Within a dielectric-dependent hybrid with spin–orbit coupling, β-Al1.5In0.25Ga0.25O3/β-Al1.25Ga0.75O3 on β-Al1.5In0.25Ga0.25O3(001) is found to have an electron barrier from the first layer into the second of 0.278 eV, a theoretical first layer's gap of 6.341 eV and a theoretical second layer's gap of 6.568 eV.